Computed values

Task: estimate the r2SCAN+rVV10 result for monoclinic HfZrSe2Te2 (C2/m) (-0.8% equibiaxial strain in (100)).
Answer: D(E) averaged from about 0.2 eV below to about 0.2 eV above EF 0.107 states/eV per atom, elastic strain energy 1.303 meV/atom and half-trace of the in-plane stress tensor (compression negative) -0.882 GPa

Task: estimate the SevenNet-0 (machine-learned potential) result for tetragonal TiTaSb (I4/mmm).
Answer: enthalpy of formation -0.31 eV per atom

Q: What does r2SCAN+D3(BJ) give for triclinic As2SnSe5 (P1) (at the lattice parameters of Sb2SnSe5) (remark: without LO-TO splitting)?
A: The top zone-centre optical mode is 275 cm-1.

Q: What does GFN1-xTB (tight binding) give for monoclinic ordered InP0.4As0.6 (C2) (remark: without LO-TO splitting)?
A: The top zone-centre optical mode is 335 cm-1.